Formula & Space group & Case & Theory & Remark & Result & measured \\
\hline
cubic hafnium indium nitride (HfIn3N4) & Pm-3m & +1.6% (110) biaxial strain & r2SCAN & - & mass density 9.267 g/cm^3; average distance from each atom to its closest neighbor 2.338 angstrom; distance from indium to the closest atom in its first coordination shell 2.338 angstrom; maximum first-shell In–neighbour separation r_max 2.374 angstrom; εzz (z normal to the (110) plane) -1.578 % & - \\
tetragonal InSb (indium antimonide) & I4/m & - & PBEsol & - & mass density 7.236 g/cm^3; average distance from each atom to its closest neighbor 3.026 angstrom; cell length a 11.78 angstrom; c lattice constant 3.132 angstrom; average of the 8 shortest interatomic distances from the Sb site 3.266 angstrom & InSb (F-43m): density 5.77 g/cm³ (300 K) \\
MgSi5 & P-6m2 & - & r2SCAN & - & mass density 3.024 g/cm^3; average distance from each atom to its closest neighbor 2.664 angstrom; cell length a 2.848 angstrom; c lattice constant 12.87 angstrom; average of the 12 shortest interatomic distances from the Si site 2.763 angstrom & - \\
tetragonal magnesium mercury oxide (Mg5HgO6) & P4/mmm & - & r2SCAN & - & mass density 5.490 g/cm^3; average distance from each atom to its closest neighbor 2.076 angstrom; cell length a 3.080 angstrom; c lattice constant 13.33 angstrom; average of the 6 shortest interatomic distances from the Hg site 2.307 angstrom & - \\
tetragonal intermetallic YNi2Ga4 & I4/mmm & - & r2SCAN & - & mass density 7.588 g/cm^3; average distance from each atom to its closest neighbor 2.590 angstrom; cell length a 6.487 angstrom; c lattice constant 5.046 angstrom; average of the 11 shortest interatomic distances from the Ga site 2.743 angstrom & - \\
monoclinic Al2In2N2PAs & Cm & - & r2SCAN & - & mass density 4.821 g/cm^3; average distance from each atom to its closest neighbor 2.119 angstrom; cell length a 12.47 angstrom; b lattice parameter 3.632 angstrom; c lattice constant 6.427 angstrom; lattice parameter β (conventional cell) 98.94 ° & - \\
monoclinic Be2Zn2S3Se & Pm & - & r2SCAN & - & mass density 3.816 g/cm^3; average distance from each atom to its closest neighbor 2.191 angstrom; cell length a 5.994 angstrom; b lattice parameter 3.651 angstrom; c lattice constant 6.441 angstrom; lattice parameter β (conventional cell) 90.28 ° & - \\
tetragonal intermetallic YLuZnIn & I-4m2 & - & PBEsol & - & mass density 8.018 g/cm^3; average distance from each atom to its closest neighbor 3.103 angstrom; mean bond length at the Y site for 8-fold coordination 3.103 angstrom; mean bond length at the Lu site for 8-fold coordination 3.103 angstrom & - \\
trigonal Ca3Zn3S5Se & P3m1 & - & r2SCAN & - & mass density 3.021 g/cm^3; average distance from each atom to its closest neighbor 2.455 angstrom; cell length a 4.107 angstrom; c lattice constant 20.90 angstrom; average of the 4 shortest interatomic distances from the Ca site 2.669 angstrom & - \\
SrCaNBr & P2/m & - & PBEsol & - & mass density 4.171 g/cm^3; average distance from each atom to its closest neighbor 2.657 angstrom; cell length a 6.549 angstrom; b lattice parameter 3.787 angstrom; c lattice constant 7.445 angstrom; lattice parameter β (conventional cell) 107.1 ° & - \\
monoclinic intermetallic ReWCr10 & C2/m & - & r2SCAN & doubtful & mass density 9.443 g/cm^3; average distance from each atom to its closest neighbor 2.554 angstrom; cell length a 8.379 angstrom; b lattice parameter 5.936 angstrom; c lattice constant 6.633 angstrom; lattice parameter β (conventional cell) 108.4 ° & - \\
rhombohedral Cd7S4Se3 & R3m & - & r2SCAN & - & mass density 5.092 g/cm^3; average distance from each atom to its closest neighbor 2.574 angstrom; cell length a 4.235 angstrom; c lattice constant 72.58 angstrom; average of the 4 shortest interatomic distances from the Cd site 2.594 angstrom & - \\
monoclinic platinum aluminum fluoride (PtAlF6) & C2/m & - & r2SCAN+rVV10 & - & mass density 5.818 g/cm^3; average distance from each atom to its closest neighbor 1.832 angstrom; cell length a 4.975 angstrom; c lattice constant 4.919 angstrom; lattice parameter β (conventional cell) 106.5 °; average of the 6 shortest interatomic distances from the Al site 1.819 angstrom & - \\
hexagonal intermetallic PdAg & P-6m2 & - & r2SCAN & - & mass density 11.10 g/cm^3; average distance from each atom to its closest neighbor 2.819 angstrom; cell length a 2.819 angstrom; c lattice constant 4.660 angstrom; average of the 12 shortest interatomic distances from the Pd site 2.830 angstrom & - \\
triclinic Rb2Sb2STeSe2 & P1 & - & r2SCAN & - & mass density 4.001 g/cm^3; average distance from each atom to its closest neighbor 2.768 angstrom; cell length a 6.730 angstrom; b lattice parameter 7.208 angstrom; c lattice constant 7.290 angstrom; mean bond length at the Se site for 2-fold coordination 2.729 angstrom & - \\
monoclinic Ga5N2PSbAs & Cm & - & PBEsol & - & mass density 5.671 g/cm^3; average distance from each atom to its closest neighbor 2.150 angstrom; cell length a 19.83 angstrom; b lattice parameter 3.608 angstrom; c lattice constant 5.112 angstrom; lattice parameter β (conventional cell) 104.7 ° & - \\
rhombohedral Hg2Zn2SSe3 & R3m & - & r2SCAN & - & mass density 6.618 g/cm^3; average distance from each atom to its closest neighbor 2.500 angstrom; cell length a 4.111 angstrom; c lattice constant 41.20 angstrom; average of the 4 shortest interatomic distances from the Hg site 2.620 angstrom & - \\
monoclinic Cs4Cu4Te3Se & Cm & - & HSE06 & - & mass density 4.073 g/cm^3; average distance from each atom to its closest neighbor 2.869 angstrom; cell length a 11.54 angstrom; b lattice parameter 10.79 angstrom; c lattice constant 8.672 angstrom; lattice parameter β (conventional cell) 109.5 ° & - \\
tetragonal AgZnSbO4 & I-4 & - & HSE06 & - & mass density 4.973 g/cm^3; average distance from each atom to its closest neighbor 1.962 angstrom; cell length a 5.339 angstrom; c lattice constant 8.410 angstrom; average of the 4 shortest interatomic distances from the Sb site 1.873 angstrom & - \\
Ti4WCo5 & P4/mmm & - & PBEsol & - & mass density 8.839 g/cm^3; average distance from each atom to its closest neighbor 2.514 angstrom; cell length a 2.831 angstrom; c lattice constant 15.70 angstrom; average of the 14 shortest interatomic distances from the W site 2.781 angstrom & - \\
monoclinic Ba3SSe2 & C2/c & - & PBEsol & - & mass density 4.905 g/cm^3; average distance from each atom to its closest neighbor 3.207 angstrom; cell length a 7.935 angstrom; b lattice parameter 13.74 angstrom; c lattice constant 7.928 angstrom; lattice parameter β (conventional cell) 109.5 ° & - \\
tetragonal Ru3HgSiGe & I4/mmm & - & PBEsol & - & mass density 11.87 g/cm^3; average distance from each atom to its closest neighbor 2.555 angstrom; cell length a 4.187 angstrom; c lattice constant 19.30 angstrom; average of the 14 shortest interatomic distances from the Hg site 2.966 angstrom & - \\
hexagonal intermetallic Zr3Sn & P63/mmc & - & r2SCAN & - & mass density 7.299 g/cm^3; average distance from each atom to its closest neighbor 3.137 angstrom; cell length a 6.312 angstrom; c lattice constant 5.174 angstrom; average of the 12 shortest interatomic distances from the Sn site 3.156 angstrom & - \\
orthorhombic RuSe2 (ruthenium diselenide) & Pnnm & - & HSE06 & doubtful: two programs disagree under PBEsol & mass density 7.974 g/cm^3 & RuSe2 (pyrite, Pa-3): density 8.25 g/cm³ \\
monoclinic intermetallic Mg2CdSc6In3 & C2/m & - & r2SCAN & - & mass density 4.806 g/cm^3; average distance from each atom to its closest neighbor 3.104 angstrom; cell length a 10.67 angstrom; b lattice parameter 6.487 angstrom; c lattice constant 7.767 angstrom; lattice parameter β (conventional cell) 94.68 ° & - \\
CsNO2 & Imm2 & - & HSE06 & - & mass density 2.869 g/cm^3; average distance from each atom to its closest neighbor 1.728 angstrom; cell length a 4.707 angstrom; b lattice parameter 6.211 angstrom; c lattice constant 7.082 angstrom; average of the 7 shortest interatomic distances from the Cs site 3.208 angstrom & CsNO2 (cubic, Pm-3m): density 3.5 g/cm³ \\
Ti5Cu & Cmmm & - & r2SCAN & - & mass density 5.183 g/cm^3; average distance from each atom to its closest neighbor 2.810 angstrom; cell length a 4.027 angstrom; b lattice parameter 11.96 angstrom; c lattice constant 4.030 angstrom; mean first-shell distance at the Ti site 2.982 angstrom & - \\
orthorhombic Rb2Na2Mg3ZnAs4 & Fmm2 & - & HSE06 & - & mass density 3.399 g/cm^3; average distance from each atom to its closest neighbor 2.863 angstrom; cell length a 8.785 angstrom; b lattice parameter 8.854 angstrom; c lattice constant 16.45 angstrom; mean bond length at the Mg site for 4-fold coordination 2.689 angstrom & - \\
rhombohedral copper tin antimonide (CuSn2Sb) & R-3m & - & PBEsol & - & mass density 7.560 g/cm^3; average distance from each atom to its closest neighbor 2.776 angstrom; cell length a 4.088 angstrom; c lattice constant 19.25 angstrom; average of the 6 shortest interatomic distances from the Cu site 2.685 angstrom & - \\
trigonal Ti2Ge3C5 & P3m1 & - & r2SCAN & - & mass density 5.002 g/cm^3; average distance from each atom to its closest neighbor 1.993 angstrom; cell length a 3.285 angstrom; c lattice constant 13.28 angstrom; average of the 4 shortest interatomic distances from the Ge site 1.997 angstrom & - \\
tetragonal magnesium yttrium scandium arsenide (MgY2ScAs) & P4/mmm & - & r2SCAN & - & mass density 3.568 g/cm^3; average distance from each atom to its closest neighbor 2.843 angstrom; cell length a 5.447 angstrom; c lattice constant 5.052 angstrom; average of the 6 shortest interatomic distances from the As site 2.657 angstrom & - \\
orthorhombic barium magnesium platinum oxide (BaMgPt2O6) & Amm2 & - & r2SCAN & - & mass density 8.760 g/cm^3; average distance from each atom to its closest neighbor 2.086 angstrom; cell length a 7.623 angstrom; b lattice parameter 3.199 angstrom; c lattice constant 10.07 angstrom; average of the 8 shortest interatomic distances from the Mg site 2.428 angstrom & - \\